Computed values

[LDA on PBEsol geometries] CuAl2 (I4/mcm, #140), P randomly substituted for Al, 6.2 per 100 lattice sites, or 9% of the Al sites: electronic density of states at the Fermi energy, N(E_F) = 0.29 states/(eV atom)
[HISS] B1 MgO, Zr_Mg, net spin 0 μB at charge +2 and 1 μB at charge +1 (remark: such values missed their lab check): vertical transition energy for radiative electron capture, initial charge state +2 = 0.95 eV, vertical optical ionization energy, electron to the conduction band, initial charge state +1 = 3.66 eV, photon energy of vertical emission on hole capture at charge +1, if radiative = 4.15 eV, vertical optical transition energy for hole ionization at q = +2 = 6.86 eV
[harmonic transition-state theory on RPBE//rev-vdW-DF2] elementary step Co(CH2CHCH2)(CO)3* → Co(CH2CHCH2)(CO)2* + CO* on CoSi(100) (Co/Si termination) precovered with 5.1 I per nm², 1.56 nm² cell (remark: may be too fast, as any rise to the separated fragments isn't counted; the reactant is unbound in this method, so this means little): base-10 logarithm of the forward reaction rate constant in s⁻¹ at 200 °C = -27.9, base-10 logarithm of the forward reaction rate constant in s⁻¹ at 300 °C = -21.2, base-10 logarithm of the forward reaction rate constant in s⁻¹ at 400 °C = -16.5
[hybrid DFT (HSE06)] Si2N2O (Cmc21), C on N's site next to P on Si's site, in its lowest form at each charge (remark: the pair may not be bound; not checked against measurements): (0/−2) level relative to the valence band maximum = 5.63 eV, linear pressure coefficient of ε(0/-2) − E_VBM = 47 meV/GPa, pressure derivative of the (0/-2) level depth below the conduction-band minimum = 11 meV/GPa